Simulation summary

rutile stannic oxide, P_Sn defect, charge state +1, free-carrier scattering neglected, defect concentration 1 × 10²⁰ cm⁻³, directionally averaged by PBEsol (partly with r2SCAN force constants) + T-matrix and Boltzmann transport (remark: the same calculation in r2SCAN missed its lab check on dopants that give free carriers) => κ_lat at room temperature with the defects modeled as pure mass disorder 33.5 W/(m K)
bromellite (beryllia), Cr_Be defect, q = -1, S = 5/2, without phonon–carrier scattering, orientational average by HSE06 (partly with r2SCAN force constants) + T-matrix and Boltzmann transport (remark: the same calculation in r2SCAN missed its lab check on dopants that give free carriers; the defect's scattering is probably a little low; leaves out scattering by the defect's spin or reorientation) => κL at room temperature with 1 × 10¹⁷ defects/cm³ 381 W/(m K), phonon heat conductivity for 1 × 10¹⁸ defects per cubic centimetre at room temperature 373 W/(m K), lattice thermal conductivity (LTC) with 1 × 10^19 defects/cm^3 at room temperature 318 W/(m K), kph (300 K, defect conc. 1e20 cm⁻³) 158 W/(m K), κ_lat(300 K) at a defect concentration of 1×10²¹ cm⁻³ 42.8 W/(m K)